{"compound": "Bi2B8O15 (001)", "space_group": "P-1", "system": "top layer O, then BiB2O2", "method": "DFT (r2SCAN)", "surface relaxation Δz of the outer O atoms (relative to the slab center, outward positive) [Å]": -0.53}
{"compound": "Mo2N (001)", "space_group": "Pbcn", "system": "top layer Mo, then N", "method": "DFT (r2SCAN)", "surface relaxation Δz of the outer Mo atoms (relative to the slab center, outward positive) [Å]": -0.27}
{"compound": "TiMo3N4", "space_group": "Pm-3m", "system": "(110) surface, ending in half a plane of Mo2N2 over TiMoN2", "method": "DFT (r2SCAN)", "surface relaxation Δz of the outer Mo atoms (relative to the slab center, outward positive) [Å]": -0.39, "surface relaxation Δz of the outer N atoms (relative to the slab center, outward positive) [Å]": -0.17}
{"compound": "NaNbN2 (10-17)", "space_group": "R-3m", "system": "top layer half a plane of Na, then N", "method": "DFT (r2SCAN)", "surface relaxation Δz of the outer Na atoms (relative to the slab center, outward positive) [Å]": 0.22}
{"compound": "Mg2Ge3O8", "space_group": "C2/m", "system": "(100) surface, ending in Mg over 4 O", "method": "DFT (r2SCAN)", "surface relaxation Δz of the outer Mg atoms (relative to the slab center, outward positive) [Å]": -0.52}
{"compound": "SrNiGe2 (001)", "space_group": "Cmcm", "system": "top layer SrNiGe2, then SrNiGe2", "method": "DFT (r2SCAN)", "surface relaxation Δz of the outer Sr atoms (relative to the slab center, outward positive) [Å]": 0.16, "surface relaxation Δz of the outer Ni atoms (relative to the slab center, outward positive) [Å]": -0.10, "surface relaxation Δz of the outer Ge atoms (relative to the slab center, outward positive) [Å]": 0.04}
{"compound": "RbFeS2 (010)", "space_group": "Immm", "system": "top layer S, then Rb2Fe2S2", "method": "r2SCAN+rVV10", "surface relaxation Δz of the outer S atoms (relative to the slab center, outward positive) [Å]": -0.09}
{"compound": "Sb2Te2S (01-111)", "space_group": "R-3m", "system": "top layer Te, then Sb", "method": "r2SCAN+rVV10", "surface relaxation Δz of the outer Te atoms (relative to the slab center, outward positive) [Å]": -0.03}
{"compound": "Eu2Ge", "space_group": "Pnma", "system": "(101) surface, ending in Ge over Eu", "method": "DFT (r2SCAN)", "surface relaxation Δz of the outer Ge atoms (relative to the slab center, outward positive) [Å]": -0.23}
{"compound": "ZrRh3B", "space_group": "Pm-3m", "system": "(111) surface, ending in half a plane of B over ZrRh3", "method": "DFT (r2SCAN)", "surface relaxation Δz of the outer B atoms (relative to the slab center, outward positive) [Å]": -0.07}
{"compound": "AgSbAsO6 (11-2)", "space_group": "C2/c", "system": "top layer O, then O and O", "method": "DFT (r2SCAN)", "surface relaxation Δz of the outer O atoms (relative to the slab center, outward positive) [Å]": -0.02}
{"compound": "ZrTa4Nb5", "space_group": "P4/mmm", "system": "(101) surface, ending in TaNb over TaNb and ZrNb", "method": "DFT (r2SCAN)", "surface relaxation Δz of the outer Nb atoms (relative to the slab center, outward positive) [Å]": -0.18, "surface relaxation Δz of the outer Ta atoms (relative to the slab center, outward positive) [Å]": -0.30}
{"compound": "double perovskite Sr2GdRuO6 (010)", "system": "top layer O, then O and Sr", "method": "DFT (r2SCAN)", "surface relaxation Δz of the outer O atoms (relative to the slab center, outward positive) [Å]": -0.36}
{"compound": "Fe2Si (10-10)", "space_group": "P-62m", "system": "top layer Fe, then Si, Fe and Fe2Si", "method": "DFT (r2SCAN)", "surface relaxation Δz of the outer Fe atoms (relative to the slab center, outward positive) [Å]": -0.16}
{"compound": "MgSn2F6 (011)", "space_group": "P2_1/c", "system": "top layer Sn, then F", "method": "DFT (r2SCAN)", "surface relaxation Δz of the outer Sn atoms (relative to the slab center, outward positive) [Å]": -0.80}
{"compound": "Sr3Fe2O5", "space_group": "Immm", "system": "(011) surface, ending in half a plane of O over Fe, O and Sr", "method": "r2SCAN+U", "surface relaxation Δz of the outer O atoms (relative to the slab center, outward positive) [Å]": 0.09}
{"compound": "Sn3O4 (100)", "space_group": "P2_1/c", "system": "top layer Sn, then O, O, Sn and O", "method": "r2SCAN+rVV10", "surface relaxation Δz of the outer Sn atoms (relative to the slab center, outward positive) [Å]": 0.01}
{"compound": "Sc3Ni2Si3 (010)", "space_group": "Cmcm", "system": "top layer 2 Sc, then 2 Si", "method": "DFT (r2SCAN)", "surface relaxation Δz of the outer Sc atoms (relative to the slab center, outward positive) [Å]": -0.11}
{"compound": "Mn3Ir (10-10)", "space_group": "P6_3/mmc", "system": "top layer 2 Mn, then MnIr", "method": "DFT (r2SCAN)", "surface relaxation Δz of the outer Mn atoms (relative to the slab center, outward positive) [Å]": -0.02}
{"compound": "Co5Ni (10-10)", "space_group": "P-62m", "system": "top layer 2 Co, then CoNi", "method": "DFT (r2SCAN)", "surface relaxation Δz of the outer Co atoms (relative to the slab center, outward positive) [Å]": -0.09}
{"compound": "CaMoO4 (101)", "space_group": "I4_1/amd", "system": "top layer O, then Mo, O and 2 O", "method": "DFT (r2SCAN)", "surface relaxation Δz of the outer O atoms (relative to the slab center, outward positive) [Å]": -0.08}
{"compound": "BiRhS (110)", "space_group": "P2_13", "system": "top layer S, then Rh", "method": "DFT (r2SCAN)", "surface relaxation Δz of the outer S atoms (relative to the slab center, outward positive) [Å]": -0.24}
{"compound": "TaGe2", "space_group": "P6222", "system": "(11-21) surface, ending in TaGe2 over TaGe2 and TaGe2", "method": "DFT (r2SCAN)", "surface relaxation Δz of the outer Ge atoms (relative to the slab center, outward positive) [Å]": 0.01, "surface relaxation Δz of the outer Ta atoms (relative to the slab center, outward positive) [Å]": -0.32}
{"compound": "SrPd2Bi2 (100)", "space_group": "P4/nmm", "system": "top layer SrPd2Bi2, then SrPd2Bi2", "method": "r2SCAN+rVV10", "surface relaxation Δz of the outer Sr atoms (relative to the slab center, outward positive) [Å]": -0.25, "surface relaxation Δz of the outer Bi atoms (relative to the slab center, outward positive) [Å]": 0.26}